Calculated properties

Task: estimate the GGA-PBEsol result for Cu$_5$NiO$_8$ (space group R$\bar{3}$m) (remark: doubtful: it includes the strain energy of another functional's geometry).
Answer: ΔH$_f$ -0.6 eV per atom

Task: estimate the r²SCAN result for Zn$_5$S$_2$Se$_2$Te (space group Imm2) (remark: doubtful: it includes the strain energy of another functional's geometry).
Answer: ΔH$_f$ -0.8 eV per atom

Task: estimate the MACE-MPA-0 (machine-learned potential) result for Sn$_3$SiO$_8$ (space group C2).
Answer: ΔH$_f$ -1.9 eV per atom

Task: estimate the DFT-LDA result for BaSrTiSnO$_6$ (space group Pmmm) (remark: doubtful: it includes the strain energy of another functional's geometry).
Answer: ΔH$_f$ -3.1 eV per atom

Task: estimate the GGA-PBEsol result for TaNbMo$_2$As$_8$ (space group Cm).
Answer: ΔH$_f$ -0.4 eV per atom

Task: estimate the MACE-MPA-0 (machine-learned potential) result for Hf$_2$TiZrO$_8$ (space group P$\bar{4}$2m).
Answer: ΔH$_f$ -3.5 eV per atom

Task: estimate the GGA-PBE result for Ti7C2N5 (space group C2/m) (remark: doubtful: it includes the strain energy of another functional's geometry).
Answer: ΔH$_f$ -1.5 eV per atom

Q: What does MACE-MPA-0 (machine-learned potential) give for Sc2Pt3Si2 (space group Pbam)?
A: The ΔH$_f$ is -1.1 eV per atom.

Task: estimate the PET-OMAD-S (machine-learned potential) result for Ti$_3$Nb$_2$N$_5$ (space group I4/mmm).
Answer: ΔH$_f$ -1.7 eV per atom

Q: What does PET-MAD-S 1.6+D3(BJ) (machine-learned potential) give for an atomically thin sheet of In$_2$SeS (space group P2$_1$/m) (1 layer)?
A: The ΔH$_f$ is -0.6 eV per atom.

Task: estimate the GGA-PBEsol result for SnSiGe$_2$O$_8$ (space group P$\bar{1}$) (remark: doubtful: it includes the strain energy of another functional's geometry).
Answer: ΔH$_f$ -1.9 eV per atom

Task: estimate the PET-OMAD-S (machine-learned potential) result for HgZn$_5$S$_4$Se$_2$ (space group Cm).
Answer: ΔH$_f$ -0.7 eV per atom